Simulation summary

PBEsol predicts that the (110) facet of PbSn₄Se₅ (I4/mmm, tetragonal) (6.0 Å thick film) has an electron affinity (EA) of 3.44 eV.
LDA gives the (0001) facet of ilmenite-type MgGeO₃ (4.6 Å thick film) an electron affinity (EA) of 1.63 eV.
SCAN predicts that the (0001) facet of α-quartz SiO₂ (12.9 Å thick film) has an electron affinity (EA) of 4.48 eV. Experimentally, SiO2 (phase not stated) has an electron affinity of 0.9 eV.
LDA gives the (010) facet of HfZrO₄ (Pc, monoclinic) (5.0 Å thick film) an electron affinity (EA) of 4.06 eV.
rSCAN gives a (10-10) film of GaAl5N6 (about 9 Å thick ({11-20} on the underlying hexagonal axes), with In for the outermost Al) an electron affinity (EA) of 3.83 eV.
r2SCAN+rVV10 gives a 2D sheet of InTe (P6₃/mmc, hexagonal) (3-layer stack) an electron affinity (EA) of 4.09 eV.
HSE06@PBE predicts that a (0001) surface slab of Al₂O₃ (t ≈ 13 Å, outermost Al atoms replaced with In) has an electron affinity (EA) of 2.14 eV.
PBE predicts that the (110) facet of thortveitite-type In₂Si₂O₇ (5.2 Å thick film) has an electron affinity (EA) of 5.30 eV.
optB88-vdW gives a 2D sheet of Bi₂Se₃ an electron affinity (EA) of 5.23 eV.
LDA predicts that a 2D sheet of GaSe (P6̄m2, hexagonal) (3-layer stack) has an electron affinity (EA) of 4.44 eV. As measured, GaSe (phase not stated) has an electron affinity of 3.35 eV.
r2SCAN+rVV10 predicts that the (100) facet of Te₅Se (C2, monoclinic) (5.9 Å thick film) (remark: doubtful: the cell's symmetry or starting geometry may have kept it from a lower structure) has an electron affinity (EA) of 5.39 eV.
PBE gives the (112̄0) facet of LuCuS₂ (P3m1, trigonal) (5.7 Å thick film) an electron affinity (EA) of 3.24 eV.